Simulation summary

Crystal	Symmetry	System	Functional	Result	experiment
CaLaCrTiO6	Cm	-	DFT-r2SCAN	frequency of the lowest Γ-point optical mode 84 cm⁻¹	-
SnMgAsP	#24	-	DFT-r2SCAN	net spin moment 0.00 μB/atom	-
AlMgH₅	#20	-	r²SCAN+rVV10	V/N 8.8 A^3/atom	-
hexagonal lanthanum oxysulfide	-	temperature: 300	DFT-HSE06	lattice thermal conductivity along the most conductive direction at 300 K from the Boltzmann transport equation with HSE06 11.28 W/m·K; κ_L,avg (300 K, isotopically pure, BTE, HSE06) 10.19 W/m·K; 4ph share of the total scattering rate of heat-carrying phonons at 300 K (HSE06 phonon BTE) 3.9 %; Λ at κ_cum/κ_L = 0.5 (HSE06 phonon BTE, 300 K) 67.6 nm; phonon thermal conductivity along a at 300 K from the BTE with HSE06 force constants 11.28 W/m·K; κ_lat along the b axis at 300 K from the phonon Boltzmann equation in HSE06 11.28 W/m·K	thermal conductivity 0.05 W/(cm K) (hexagonal, single crystal)
AlNb₃C₂	#194	-	phonons alone in r²SCAN, at 300 K	r2SCAN electron mean free path at 300 K 6.6 nm	-
Sc4C5	Pbam	(211) surface	DFT-r2SCAN	surface energy σ 1.45 J m-2	-
Sc₇Si₂Te₂	#44	-	PBEsol, at 300 K with vibrations	vibrationally corrected PBEsol equilibrium volume at 300 K 21.63 A^3/atom	-
Sc₃S₄	#65	-	anisotropic Eliashberg theory in PBEsol	critical temperature within the anisotropic Migdal–Eliashberg formalism 0.0 K	-